Task: estimate the r²SCAN result for triclinic BiCuW₂O₈ (P-1).
Answer: elastic stiffness constant C44 52.0 GPa, elastic stiffness constant C55 54.3 GPa, elastic stiffness constant C66 49.5 GPa, elastic stiffness constant C14 10.8 GPa, elastic stiffness constant C15 15.4 GPa and elastic stiffness constant C16 -9.0 GPa

Q: What does r²SCAN give for tetragonal Zr₄Fe₄Ge₇ (I4/mmm)?
A: The atomic volume is 15.7 Å³ per atom.

Task: estimate the r2SCAN+U shifted to the HSE06 gap result for inverse weberite MnFeF₅·2H₂O.
Answer: static refractive index n(0) 1.55, high-frequency relative permittivity 2.41, refractive index at 589 nm 1.62, birefringence Δn at long wavelengths 0.045, birefringence (λ = 589 nm) 0.090 and direct absorption onset at α = 1 μm⁻¹ 2.67 eV

Task: estimate the r²SCAN result for orthorhombic La₂Zn₂In (Cmmm).
Answer: atomic volume 25.9 Å³ per atom

Task: estimate the r²SCAN result for RuIr5 (P4/mmm).
Answer: dNN(Ru–Ir) 2.69 Å and nearest-neighbour spacing d(Ir–Ir) 2.71 Å

Task: estimate the r2SCAN+U result for Sr3Cr2HfO9 (C2).
Answer: dNN(Cr–O) 1.87 Å, dNN(Hf–O) 2.03 Å and dNN(Sr–O) 2.68 Å

Task: estimate the r²SCAN result for rhombohedral ZrTi₂Zn₉ (R-3m).
Answer: atomic volume 15.0 Å³ per atom

Q: What does r2SCAN+rVV10 give for tetragonal Rb₂MgCl₄ (I4/mmm)?
A: The valence-band separation Ev1 − Ev2 is 0.00 eV.

Task: estimate the r²SCAN result for LaYPd5Ge2 (P4/mmm).
Answer: L* value 82, CIELAB a* -5, CIE b* 11 and chroma in the CIE L*a*b* colour space 12

Task: estimate the r²SCAN result for orthorhombic Cu₅Al₂Si (Pbam).
Answer: interband part of Im ε(ω) at a photon energy of 3 eV 11 and interband part of Im ε(ω) at a photon energy of 5 eV 7.8

Q: What does r2SCAN+rVV10 give for monoclinic K₃DyAs₂S₈ (C2/c)?
A: The valence-band separation Ev1 − Ev2 is 0.13 eV.

Q: What does r²SCAN give for Ca4Al6O12(SO4) (I-4)?
A: The bulk modulus B is 76 GPa.